{"compound": "Hf2Se3", "space_group": "C2/c", "system": "(010) surface, 22.3 Å film", "method": "HSE06", "density of states within about 0.2 eV of the Fermi level [states/eV per atom]": 0.405}
{"compound": "TiMoSi", "space_group": "P-62m", "method": "HSE06", "density of states within about 0.2 eV of the Fermi level [states/eV per atom]": 0.602}
{"compound": "V3W5", "space_group": "No. 123", "system": "(110) surface plane, 8.7-Å-thick slab", "method": "PBEsol", "remark": "doubtful", "density of states within about 0.2 eV of the Fermi level [states/eV per atom]": 0.727}
{"compound": "V2Ru", "space_group": "No. 63", "system": "(010) surface plane, 12.6-Å-thick slab", "method": "PBEsol", "density of states within about 0.2 eV of the Fermi level [states/eV per atom]": 0.893}
{"compound": "alpha-Sn", "space_group": "No. 227", "method": "r2SCAN+rVV10", "density of states within about 0.2 eV of the Fermi level [states/eV per atom]": 0.033}
{"compound": "Ir2In5", "system": "film, in (001) orientation,, ~11 Å thick", "method": "optPBE-vdW", "density of states within about 0.2 eV of the Fermi level [states/eV per atom]": 0.405}
{"compound": "Rh3Ni", "space_group": "I4/mmm", "system": "(100) surface, 5.6 Å film", "method": "optPBE-vdW", "density of states within about 0.2 eV of the Fermi level [states/eV per atom]": 1.730, "spin polarisation near the Fermi level [%]": 0.75, "largest spin moment on one atom [μB]": 0.368}
{"compound": "RhCo3", "space_group": "No. 123", "system": "(110) surface plane, 5.4-Å-thick slab", "method": "LDA", "density of states within about 0.2 eV of the Fermi level [states/eV per atom]": 1.758, "spin polarisation near the Fermi level [%]": -47.02, "largest spin moment on one atom [μB]": 1.781}
{"compound": "Sc2HfNiCu2Al3", "space_group": "No. 38", "system": "(010) surface plane, 17.9-Å-thick slab", "method": "optB86b-vdW", "density of states within about 0.2 eV of the Fermi level [states/eV per atom]": 0.641}
{"compound": "AuAl", "space_group": "No. 62", "system": "(100) surface plane, 9.3-Å-thick slab", "method": "r2SCAN+SOC", "remark": "doubtful", "density of states within about 0.2 eV of the Fermi level [states/eV per atom]": 0.278}
{"compound": "Zr2TiRh3", "space_group": "No. 71", "system": "(001) surface plane, 14.6-Å-thick slab", "method": "PBEsol", "density of states within about 0.2 eV of the Fermi level [states/eV per atom]": 0.577}
{"compound": "Ir7Rh2", "space_group": "No. 162", "system": "(10-10) surface plane, 8.1-Å-thick slab", "method": "r2SCAN+SOC", "remark": "doubtful", "density of states within about 0.2 eV of the Fermi level [states/eV per atom]": 1.219}